Calculated properties

| compound | system | theory | remark | result |
|---|---|---|---|---|
| dissociation step Al(N(CH3)2)3F(ad) → Al(N(CH3)2)3(ad) + F(ad) on the Al/Rh-terminated RhAl(110) slab | - | harmonic transition-state theory on RPBE//rev-vdW-DF2 | - | log10 of the forward rate coefficient in s⁻¹ at 200 °C 8.2; log10 of the forward rate coefficient in s⁻¹ at 300 °C 9.2; log10 of the forward rate coefficient in s⁻¹ at 400 °C 9.9; log10(k_rev/s⁻¹) at 300 °C, per site at unit coverages 5.0 |
| reaction Ti(N(CH3)2)* → Ti* + N(CH3)2* on Si/Ti-terminated C54-TiSi2(131) (axes a < b < c) | - | harmonic transition-state theory on rev-vdW-DF2 | this method missed its lab check on barriers | log10 of the forward rate coefficient in s⁻¹ at 200 °C 0.5; log10 of the forward rate coefficient in s⁻¹ at 300 °C 2.7; log10 of the forward rate coefficient in s⁻¹ at 400 °C 4.2; log10(k_rev/s⁻¹) at 300 °C, per site at unit coverages 7.5 |
| SiF2* → SiF* + F* on the Si-terminated (10-11) surface of hexagonal MoSi2 | - | harmonic transition-state theory on RPBE//rev-vdW-DF2 | - | log10 of the forward rate coefficient in s⁻¹ at 200 °C 8.0; log10 of the forward rate coefficient in s⁻¹ at 300 °C 8.7; log10 of the forward rate coefficient in s⁻¹ at 400 °C 9.2; log10(k_rev/s⁻¹) at 300 °C, per site at unit coverages 9.3; reactive sticking coefficient at 300 °C (log10) 0.0 |
| reaction Ru(chd)(CO)3* → Ru(cyclo[CH2CHCHCHCHCH])(CO)3* + H* on Ru(0001) precovered with 10.1 H per nm² | 1.59 nm² cell, chd: 1,3-cyclohexadiene | harmonic transition-state theory on rev-vdW-DF2 | this method missed its lab check on clean surfaces' barriers; the search may have missed a lower arrangement of the layer; may be too fast, as any rise to the separated fragments isn't counted | log10 of the forward rate coefficient in s⁻¹ at 200 °C 6.6; log10 of the forward rate coefficient in s⁻¹ at 300 °C 7.9; log10 of the forward rate coefficient in s⁻¹ at 400 °C 8.9; decadic logarithm of the reactive sticking coefficient at 300 °C in the absence of blocking by the layer 0.0 |
| surface reaction RuHCl(CO)3_ads + H_ads → RuCl(CO)3_ads + H2_ads on Al-terminated RuAl(100) | - | harmonic transition-state theory on rev-vdW-DF2 | this method missed its lab check on barriers | log10 of the forward rate constant in site⁻¹ s⁻¹ at 200 °C and unit coverages 1.7; log10 of the forward rate constant in site⁻¹ s⁻¹ at 300 °C and unit coverages 3.6; log10 of the forward rate constant in site⁻¹ s⁻¹ at 400 °C and unit coverages 4.9; log10(k_rev/s⁻¹) at 300 °C, per site at unit coverages 3.1 |
| reaction Al(CH3CH(CH2)CH3)3Cl* + NiCl* → Al(CH3CH(CH2)CH3)2Cl* + Ni(CH3CH(CH2)CH3)Cl* on Al/Ni-terminated NiAl(110) | - | harmonic transition-state theory on r2SCAN+rVV10//rev-vdW-DF2 | the same calculation in rev-vdW-DF2 missed its lab check on barriers; only an estimate, as no saddle converged | log10 of the forward rate constant in site⁻¹ s⁻¹ at 200 °C and unit coverages 10.8; log10 of the forward rate constant in site⁻¹ s⁻¹ at 300 °C and unit coverages 11.3; log10 of the forward rate constant in site⁻¹ s⁻¹ at 400 °C and unit coverages 11.6; log10(k_rev/s⁻¹) at 300 °C, per site at unit coverages -0.3 |
| CO2* decomposition into CO* and O* on rhodium (111) precovered with 6.0 CO nm⁻² | 1.01 nm² cell | harmonic transition-state theory on rev-vdW-DF2 | this method missed its lab check on clean surfaces' barriers | log10 of the forward rate coefficient in s⁻¹ at 200 °C 2.7; log10 of the forward rate coefficient in s⁻¹ at 300 °C 4.2; log10 of the forward rate coefficient in s⁻¹ at 400 °C 5.3; log10(k_rev/s⁻¹) at 300 °C, per site at unit coverages 2.7; decadic logarithm of the reactive sticking coefficient at 300 °C in the absence of blocking by the layer -7.6 |
| reaction Mo(N(CH3)2)2(NH3)* → Mo(HN(CH3)2)(N(CH3)2)(NH2)* on Mo/N-terminated β-Mo2N(001) | - | harmonic transition-state theory on RPBE//rev-vdW-DF2 | close to its periodic image, so may depend on the cell's size; further bonds break past the saddle | log10 of the forward rate coefficient in s⁻¹ at 200 °C 0.2; log10 of the forward rate coefficient in s⁻¹ at 300 °C 2.4; log10 of the forward rate coefficient in s⁻¹ at 400 °C 3.9; log10 kr (s⁻¹) for the reverse reaction at 300 °C 0.0 |
| reaction AlH2(iPr-amd)* → AlH2* + iPr-amd* on Al/Co-terminated CoAl(110) | iPr-amd: N,N'-diisopropylacetamidinate | harmonic transition-state theory on rev-vdW-DF2 | this method missed its lab check on barriers; only an estimate, as no saddle converged; further bonds break past the saddle | log10 of the forward rate coefficient in s⁻¹ at 200 °C -22.4; log10 of the forward rate coefficient in s⁻¹ at 300 °C -16.1; log10 of the forward rate coefficient in s⁻¹ at 400 °C -11.8; log10(k_rev/s⁻¹) at 300 °C, per site at unit coverages -3.9; reactive sticking coefficient at 300 °C (log10) -0.6 |
| surface reaction CH3N(C)CH3_ads → CH3N(C)CH2_ads + H_ads on single-crystal Cu(111) | - | harmonic transition-state theory on RPBE//rev-vdW-DF2 | - | log10 of the forward rate coefficient in s⁻¹ at 200 °C -6.4; log10 of the forward rate coefficient in s⁻¹ at 300 °C -3.2; log10 of the forward rate coefficient in s⁻¹ at 400 °C -1.0; log10(k_rev/s⁻¹) at 300 °C, per site at unit coverages 7.1 |
| the reaction CH2C(C)CHCHC* → CHCHC* + CH2CC* on Sc/Si-terminated ScSi(010) (axes c < a < b) | - | harmonic transition-state theory on rev-vdW-DF2 | this method missed its lab check on barriers | log10 of the forward rate coefficient in s⁻¹ at 200 °C -0.4; log10 of the forward rate coefficient in s⁻¹ at 300 °C 2.0; log10 of the forward rate coefficient in s⁻¹ at 400 °C 3.7; log10(k_rev/s⁻¹) at 300 °C, per site at unit coverages 3.5 |
| CH3C(C)CH(ads) → CH3CC(ads) + CH(ads) on Mo(110) | - | harmonic transition-state theory on r2SCAN+rVV10//rev-vdW-DF2 | the same calculation in rev-vdW-DF2 missed its lab check on barriers | log10 of the forward rate coefficient in s⁻¹ at 200 °C 7.8; log10 of the forward rate coefficient in s⁻¹ at 300 °C 8.6; log10 of the forward rate coefficient in s⁻¹ at 400 °C 9.2; log10(k_rev/s⁻¹) at 300 °C, per site at unit coverages -0.1 |
| conversion of adsorbed CH2CH and adsorbed oxygen into adsorbed C2H2 and adsorbed OH on Co(0001) | - | harmonic transition-state theory on rev-vdW-DF2 | this method missed its lab check on barriers | log10 of the forward rate constant in site⁻¹ s⁻¹ at 200 °C and unit coverages 4.8; log10 of the forward rate constant in site⁻¹ s⁻¹ at 300 °C and unit coverages 6.3; log10 of the forward rate constant in site⁻¹ s⁻¹ at 400 °C and unit coverages 7.3; log10(k_rev/s⁻¹) at 300 °C, per site at unit coverages 2.2 |
| conversion of adsorbed N2H4 and adsorbed fluorine into adsorbed NH2NH and adsorbed HF on W(110) | - | harmonic transition-state theory on r2SCAN+rVV10//rev-vdW-DF2 | the same calculation in rev-vdW-DF2 missed its lab check on barriers; a lower minimum lies just before the saddle | log10 of the forward rate constant in site⁻¹ s⁻¹ at 200 °C and unit coverages 4.7; log10 of the forward rate constant in site⁻¹ s⁻¹ at 300 °C and unit coverages 6.3; log10 of the forward rate constant in site⁻¹ s⁻¹ at 400 °C and unit coverages 7.4 |
| reaction Ti(N(CH3)2)N* + H* → TiN* + HN(CH3)2* on N/Ti-terminated TiN(100) | - | harmonic transition-state theory on r2SCAN+rVV10//rev-vdW-DF2 | the same calculation in rev-vdW-DF2 missed its lab check on barriers; the saddle is only one stage's, and another may be higher; DFT didn't follow the whole path | log10 of the forward rate constant in site⁻¹ s⁻¹ at 200 °C and unit coverages -2.0; log10 of the forward rate constant in site⁻¹ s⁻¹ at 300 °C and unit coverages 0.7; log10 of the forward rate constant in site⁻¹ s⁻¹ at 400 °C and unit coverages 2.5; log10(k_rev/s⁻¹) at 300 °C, per site at unit coverages 9.9 |
| reaction CpH* → (Cp)* + H* on Ni-terminated δ-Ni2Si(100) (axes b < a < c) | - | harmonic transition-state theory on RPBE//rev-vdW-DF2 | - | log10 of the forward rate coefficient in s⁻¹ at 200 °C 2.4; log10 of the forward rate coefficient in s⁻¹ at 300 °C 4.4; log10 of the forward rate coefficient in s⁻¹ at 400 °C 5.7; log10(k_rev/s⁻¹) at 300 °C, per site at unit coverages 6.1; reactive sticking coefficient at 300 °C (log10) -5.4 |
| surface reaction Ir(CF3C(O)CC(CF3)O)_ads → Ir_ads + CF3C(O)CC(CF3)O_ads on Ir(111) | - | harmonic transition-state theory on optB88-vdW//rev-vdW-DF2 | the same calculation in rev-vdW-DF2 missed its lab check on barriers | log10 of the forward rate coefficient in s⁻¹ at 200 °C 3.2; log10 of the forward rate coefficient in s⁻¹ at 300 °C 5.0; log10 of the forward rate coefficient in s⁻¹ at 400 °C 6.3; log10(k_rev/s⁻¹) at 300 °C, per site at unit coverages 7.5 |
| CH2NH* decomposition to CH2* + NH* on an Si-terminated MnP-type RhSi(011) slab with axes labelled so that b < a < c | - | harmonic transition-state theory on RPBE//rev-vdW-DF2 | - | log10 of the forward rate coefficient in s⁻¹ at 200 °C -1.9; log10 of the forward rate coefficient in s⁻¹ at 300 °C 0.9; log10 of the forward rate coefficient in s⁻¹ at 400 °C 2.8; log10(k_rev/s⁻¹) at 300 °C, per site at unit coverages 5.9; reactive sticking coefficient at 300 °C (log10) -10.7 |
| the reaction Mo(C6H6)2* → Mo(cyclo[CCHCHCHCHCH])(C6H6)* + H* on Si-terminated Mo3Si(110) | - | harmonic transition-state theory on rev-vdW-DF2 | this method missed its lab check on barriers; the barrier may be too low, as DFT didn't follow the whole path | log10 of the forward rate coefficient in s⁻¹ at 200 °C 6.7; log10 of the forward rate coefficient in s⁻¹ at 300 °C 7.7; log10 of the forward rate coefficient in s⁻¹ at 400 °C 8.4; log10(k_rev/s⁻¹) at 300 °C, per site at unit coverages -5.1; reactive sticking coefficient at 300 °C (log10) -0.7 |
| reaction Co(acac)3* + H* → Co(acac)2* + Hacac* on Si-terminated CoSi2(111) | Hacac: acetylacetone (enol), acac: acetylacetonate | harmonic transition-state theory on rev-vdW-DF2 | this method missed its lab check on barriers; the path may rise further; only an estimate, as no saddle converged | log10 of the forward rate constant in site⁻¹ s⁻¹ at 200 °C and unit coverages 4.6; log10 of the forward rate constant in site⁻¹ s⁻¹ at 300 °C and unit coverages 6.3; log10 of the forward rate constant in site⁻¹ s⁻¹ at 400 °C and unit coverages 7.5; log10(k_rev/s⁻¹) at 300 °C, per site at unit coverages 0.6 |
| chlorine transfer from adsorbed SiCl2OC(CH3)(CHC(CH3)(O)) to the Ru/Si-terminated (110) surface of CsCl-structured RuSi (forming SiClOC(CH3)(CHC(CH3)(O))* + Cl*) | - | harmonic transition-state theory on RPBE//rev-vdW-DF2 | the saddle has no imaginary mode on a rigid slab | log10 of the forward rate coefficient in s⁻¹ at 200 °C 6.0; log10 of the forward rate coefficient in s⁻¹ at 300 °C 7.2; log10 of the forward rate coefficient in s⁻¹ at 400 °C 8.1; log10(k_rev/s⁻¹) at 300 °C, per site at unit coverages 13.0 |
| the reaction CHCCH* → CHC* + CH* on Ni/Si-terminated NiSi(111) | - | harmonic transition-state theory on rev-vdW-DF2 | this method missed its lab check on barriers; the barrier may be too low, as DFT didn't follow the whole path | log10 of the forward rate coefficient in s⁻¹ at 200 °C -6.0; log10 of the forward rate coefficient in s⁻¹ at 300 °C -2.6; log10 of the forward rate coefficient in s⁻¹ at 400 °C -0.3; log10(k_rev/s⁻¹) at 300 °C, per site at unit coverages 2.8 |
| H atom transfer from adsorbed HCHO to the Si-terminated TaSi2(10-12) surface, leaving HCO* | - | harmonic transition-state theory on RPBE//rev-vdW-DF2 | the surface itself rearranges | log10 of the forward rate coefficient in s⁻¹ at 200 °C 2.9; log10 of the forward rate coefficient in s⁻¹ at 300 °C 4.7; log10 of the forward rate coefficient in s⁻¹ at 400 °C 6.0; log10(k_rev/s⁻¹) at 300 °C, per site at unit coverages 7.8; reactive sticking coefficient at 300 °C (log10) -3.7 |
| WOCl2_ads → WCl2_ads + O_ads on silicon-terminated tetragonal WSi2(112) | - | harmonic transition-state theory on RPBE//rev-vdW-DF2 | - | log10 of the forward rate coefficient in s⁻¹ at 200 °C 6.3; log10 of the forward rate coefficient in s⁻¹ at 300 °C 7.4; log10 of the forward rate coefficient in s⁻¹ at 400 °C 8.2 |